DFT results

According to GGA-PBEsol, ZnCd$_3$Se$_4$ in Cm (+2% (010) biaxial strain) has a longest distance from Cd to its first shell of neighbours of 2.686 Å and a strain normal to the (010) plane of -2.010 %.
At the GGA-PBEsol level, Sn$_2$CdZn$_3$O$_8$ in Pm (-3.6% [001] uniaxial strain) shows a longest distance from Cd to its first shell of neighbours of 2.296 Å and a mean transverse strain of 0.910 %.
According to GGA-PBE, CdHgSTe in P2 (-1.5% biaxial strain in the (100) plane) has a longest distance from Cd to its first shell of neighbours of 2.615 Å and a strain normal to the (100) plane of 1.400 %.
According to rev-vdW-DF2, Mg2CdSn5Se8 in Pm (+2.4% biaxial strain in the (001) plane) has a longest distance from Cd to its first shell of neighbours of 2.760 Å and a strain normal to the (001) plane of -1.316 %.
According to GGA-PBE, HgCdS$_2$ in Pmm2 (-1% (100) biaxial strain) has a longest distance from Cd to its first shell of neighbours of 2.568 Å and a strain normal to the (100) plane of 0.973 %.
According to r²SCAN, Cd$_6$Se$_5$Te in Cm (+2.25% (010) biaxial strain) has a longest distance from Cd to its first shell of neighbours of 2.846 Å and a strain normal to the (010) plane of -2.291 %.
According to GGA-PBEsol, Zn$_5$Cd$_5$S$_2$Te$_8$ in Cm (-1% (100) biaxial strain) has a longest distance from Cd to its first shell of neighbours of 2.789 Å and a strain normal to the (100) plane of 0.745 %.
According to r²SCAN, CdNaSb in Pnma (-2.4% (100) biaxial strain) has a longest distance from Cd to its first shell of neighbours of 3.010 Å and a strain normal to the (100) plane of 1.624 %.
At the r²SCAN level, Zn$_3$CdMg$_2$O$_6$ in Cm (-2.25% [001] uniaxial strain) shows a longest distance from Cd to its first shell of neighbours of 2.173 Å and a mean transverse strain of 0.840 %.
According to GGA-PBEsol, Cd4SSe3 in Cm (+3% uniaxial strain along [010]) has a longest distance from Cd to its first shell of neighbours of 2.640 Å and a mean transverse strain of -1.123 %.
At the GGA-PBE level, Cd$_2$B$_2$O$_5$ in P$\bar{1}$ (+1.5% (010) biaxial strain) shows a longest distance from Cd to its first shell of neighbours of 2.628 Å and a strain normal to the (010) plane of -1.664 %.
According to GGA-PBEsol, CdPbS$_2$O$_6$ in Pm has a longest distance from Cd to its first shell of neighbours of 2.467 Å.